First-principles data

the reaction SiH3CH3* → SiH2CH3* + H* on Si-terminated IrSi(011) (axes b < a < c) precovered with 8.9 CH3 per nm², 1.57 nm² cell by rev-vdW-DF2 (remark: not checked against measurements; the layer rearranges into a lower form than its reference; the layer has a lower arrangement that the search missed) => reaction energy (each species adsorbed separately) -0.91 eV
Ru(CH₃CH(CH₂)CH₃)Cl₃(ad) + H(ad) → RuCl₃(ad) + CH₃CH(CH₃)CH₃(ad) (RuAl(110) slab, Al/Ru termination) by r2SCAN+rVV10//rev-vdW-DF2 (remark: this method puts whole depositions too far uphill; the slab's lower magnetic state isn't used) => reaction energy (each species adsorbed separately) 0.72 eV
N₂H₄* → 2 NH₂* step on Ir(111) bearing an adlayer of 2.9 PF₃/nm², surface cell area 1.03 nm² by RPBE//rev-vdW-DF2 (remark: not checked against measurements) => reaction energy (each species adsorbed separately) -0.91 eV
fluorinated α-Al2O3(0001), with 10.2 F per nm², ligand transfer F* + Al(CH3)3 → CH3* + AlF(CH3)2, which hands CH3 to a top Al atom (originally bonded to 2 O and 2 F; already with 2 CH3 in place of as many F), 1.37 nm² cell by ωB97M-V//r2SCAN+rVV10 (remark: not checked against measurements; other bonds change too; the product has a lower form; the starting surface has a lower form) => reaction energy (from the separated reactants to the separated products) 3.02 eV, desorption energy of the gaseous product 2.53 eV
hydrogenated amorphous SiC with 42 atomic percent hydrogen (simulated as Si₄₀C₄₄H₆₀), reaction Si-CH3 + H2S → Si-SH + CH4 of one molecule with one Si-CH3 bond, mean from a sample of 3 typical bonds by rev-vdW-DF2 on r2SCAN+rVV10 geometries (remark: the same calculation in r2SCAN+rVV10 missed its lab check on reaction energies; the glass is a bond-switching model) => reaction energy (from the free gas and the empty glass, with the by-product removed to the gas, negative if favourable) -0.86 eV
amorphous-phase La₂Si₂O₇, reaction La-O + NH3 → La-NH2 + H-O of one molecule with one La-O bond, lowest value found among bonds of this type by r2SCAN on r2SCAN+rVV10 geometries (remark: the same calculation in r2SCAN+rVV10 missed its lab check on reaction energies; a learned potential made the glass; the search is unsure in glasses with a metal; the attacked bond doesn't fully break) => reaction energy (from the free gas and the empty glass, negative if favourable) -0.15 eV
N₂O* → N₂* + O* on Ru(0001) with 1.3 1,5-cyclooctadiene molecules per nm² preadsorbed, 1.59 nm² cell, cod: 1,5-cyclooctadiene by optB88-vdW//rev-vdW-DF2 (remark: not checked against measurements) => reaction energy (each species adsorbed separately) -2.81 eV
reaction H2* → 2 H* on Ni/Si-terminated NiSi(010) (axes b < a < c) by RPBE//rev-vdW-DF2 (remark: not checked against measurements) => reaction energy (each species adsorbed separately) -0.77 eV
SiClI₃* dissociation to SiI₃* and Cl* on Mo/Si-terminated t-MoSi₂(110) by RPBE//rev-vdW-DF2 (remark: not checked against measurements) => reaction energy (each species adsorbed separately) -0.58 eV
surface reaction BF₃_ads → BF₂_ads + F_ads on single-crystal Rh(100) by optB88-vdW//rev-vdW-DF2 (remark: not checked against measurements) => reaction energy (each species adsorbed separately) 0.56 eV
the reaction Hf(N(CH3)2)3(Cp)* → Hf(CH3NCH2)(N(CH3)2)2(Cp)* + H* on Si-terminated HfSi(210) (axes b < c < a) by r2SCAN+rVV10//rev-vdW-DF2 (remark: this method puts whole depositions too far uphill) => reaction energy (each species adsorbed separately) -0.43 eV
formation of cyclo[CH(Si)CHCHCHCH]* and Cl* from cyclo[CH(SiCl)CHCHCHCH]* on the Sc/Si-terminated ScSi(010) slab (bulk axes c < a < b) by r2SCAN+rVV10//rev-vdW-DF2 (remark: not checked against measurements) => reaction energy (each species adsorbed separately) -2.07 eV
Ge(110) with one F on each top Ge atom, etch step H(g) → H (on its neighbour Ge), with the surface's Ge-Ge parted (the first reaction of H• near the Ge-Ge chain bond of (*Ge)(*GeF)2GeF), 1.36 nm² surface cell by rev-vdW-DF2//r2SCAN+rVV10 (remark: not checked against measurements) => reaction energy (from the separated reactants to the product) -1.52 eV
Hf(NH)F₃* dissociation to HfNF₃* + H* on the HfN(100) surface exposing both Hf and N by rev-vdW-DF2 (remark: this method puts whole depositions too far uphill) => reaction energy (each species adsorbed separately) 0.25 eV
amorphous-phase GeO₂, reaction Ge-O + CH3OH → Ge-OCH3 + H-O of one molecule with one Ge-O bond, mean from a sample of 3 typical bonds by r2SCAN+rVV10 (remark: this method missed its lab check on reaction energies; a learned potential made the glass; at some sites the attacked bond doesn't fully break) => reaction energy (from the free gas and the empty glass, negative if favourable) 0.24 eV
CH₃CH₂CHC(ads) → CH₃CHCHC(ads) + H(ads) on Al/Cu-terminated η2-CuAl(001) in the b < c < a axis setting by rev-vdW-DF2 (remark: not checked against measurements) => reaction energy (each species adsorbed separately) 0.19 eV
SiClF₂* dissociation to SiClF* + F* on the Ti₅Si₃(0001) surface exposing both Si and Ti by rev-vdW-DF2 (remark: not checked against measurements; the program warned about an electronic state) => reaction energy (each species adsorbed separately) -1.06 eV
the reaction AlH3F* + ZrF3* → ZrHF3* + AlH2F* on Al-terminated D023-ZrAl3(110) by r2SCAN+rVV10//rev-vdW-DF2 (remark: this method puts whole depositions too far uphill) => reaction energy (each species adsorbed separately) -0.89 eV
the reaction TaH3Cp2* → TaH3(Cp)* + (Cp)* on N-terminated ε-TaN(10-11) by r2SCAN+rVV10//rev-vdW-DF2 (remark: this method puts whole depositions too far uphill; an adsorbate's ring lies on the surface, and has nearly left its metal) => reaction energy (each species adsorbed separately) -2.21 eV
surface reaction AlHF₂_ads → AlHF_ads + F_ads on single-crystal Pt(111) by r2SCAN+rVV10//rev-vdW-DF2 (remark: this method puts whole depositions too far uphill) => reaction energy (each species adsorbed separately) 1.22 eV
dissociation of adsorbed SiBr₂ into SiBr* and Br* on Si-terminated Mo₅Si₃(110) by optB88-vdW//rev-vdW-DF2 (remark: not checked against measurements) => reaction energy (each species adsorbed separately) -0.44 eV
decomposition of AlH(CH₃)₂* to Al(CH₃)₂* + H* over aluminum-terminated Al₃Ta(110) with preadsorbed tantalum (17.9 atoms/nm²), surface cell area 1.4 nm² by optB88-vdW//rev-vdW-DF2 (remark: this method puts whole depositions too far uphill; it may split as it lands) => reaction energy (each species adsorbed separately) -0.50 eV
reaction TiCp2* → Ti(cyclo[CCHCHCHCH])(Cp)* + H* on Si-terminated C49-TiSi2(021) (axes a < c < b) by rev-vdW-DF2 (remark: this method puts whole depositions too far uphill; the surface itself rearranges) => reaction energy (each species adsorbed separately) -1.11 eV
α-cristobalite SiO₂(101) surface with 4.9 single silanol groups/nm², reaction O-Y(C5H5)2* + H2O → O-Y(C5H5)(OH)* + CpH (co-reactant's ligand exchange; following O-H* + YCp3 → O-Y(C5H5)2* + CpH; the grafted Y is bonded to one O and one OH of the surface), 1.63 nm² supercell by r2SCAN+rVV10 (remark: not checked against measurements) => reaction energy (from the separated reactants to the separated products) 0.83 eV, reaction energy (from the separated reactants to the separated products, at the best site found) 0.00 eV, reaction energy (from the separated reactants to the adsorbed products, before desorption) -0.34 eV, desorption energy of the gaseous product 1.17 eV
Y₂O₃(111) (bixbyite, Ia-3, fluorinated surface, 9.3 F/nm²), etch step HCl(g) → Cl (on 1 Y) + H (on 1 O) (HCl splitting its H-Cl bond, starting over Y and O), 1.94 nm² surface cell by r2SCAN+rVV10 (remark: not checked against measurements; the surface has many forms, and lower ones may exist) => reaction energy (from the separated reactants to the product) -1.70 eV
dissociation step *CH₂NH → *CH₂ + *NH on the (110) facet of CoSi₂ terminated by both Co and Si by rev-vdW-DF2 (remark: not checked against measurements) => reaction energy (each species adsorbed separately) -0.76 eV
H-terminated Si(111) (one H per surface Si atom), etch step (*Si)3SiH + Br(g) → (*Si)3Si• + HBr(g) (Br• taking H), 1.15 nm² surface cell by HSE06-D3(BJ)//r2SCAN+rVV10 with a CCSD(T) cluster correction (remark: not checked against measurements; the product is barely a minimum; without the halogen atom's spin-orbit coupling) => reaction energy (from the separated reactants to the adsorbed products, before desorption) -0.50 eV
clean β-Ga₂O₃(010), ligand transfer O* + TiF4 → O-TiF3* + F*, which hands F to a top Ga atom (originally bonded to 3 O), 1.37 nm² surface cell by r2SCAN+rVV10 (remark: not checked against measurements; includes a rearrangement of the surface; other bonds change too; the surface is metastable, as it has a lower form) => reaction energy (from the separated reactants to the product, at the best site found) -3.97 eV
reaction Al(CH3CH(CH2)CH3)(Me-amd)* → Al(Me-amd)* + CH3CH(CH2)CH3* on Al/Cu-terminated θ-CuAl2(101), Me-amd: N,N'-dimethylacetamidinate by r2SCAN+rVV10//rev-vdW-DF2 (remark: this method puts whole depositions too far uphill) => reaction energy (each species adsorbed separately) 0.01 eV
reaction NiCl2* + H* → NiCl* + HCl* on Ni-terminated δ-Ni2Si(100) (axes b < a < c) precovered with 11.5 H per nm², surface cell area 1.05 nm² by rev-vdW-DF2 (remark: this method puts whole depositions too far uphill; an adsorbed state may be short-lived) => reaction energy (each species adsorbed separately) -0.26 eV
borosilicate glass with four B to 15 Si (modelled as Si30B8O72), reaction B-O + H2 → B-H + H-O of one molecule with one B-O bond, at one 1.36 Å bond picked as typical, with the attacked B bonded to 3 O, and the leaving O to 1 B and 1 Si at an angle of 149° to the bond by r2SCAN+rVV10 (remark: this method missed its lab check on reaction energies; the glass is a bond-switching model) => reaction energy (from the free gas and the empty glass, negative if favourable) 0.97 eV
β-Si₃N₄(0001) terminated with 6.0 NH₂/nm² and 6.0 NH/nm², etch step (*N)2SiF2 + HF(g) + H2O(g) → (*N)SiF3 + *NH + H2O(g) (HF breaking the Si-N back bond, with H2O as the proton's relay; once the site has reacted with 1 HF; the site also has a dative bond to *NH2), 1.50 nm² surface cell by HSE06-D3(BJ)//r2SCAN+rVV10 (remark: not checked against measurements) => reaction energy (from the separated reactants to the separated products) -0.54 eV, reaction energy (from the separated reactants to the adsorbed products, before desorption) -0.94 eV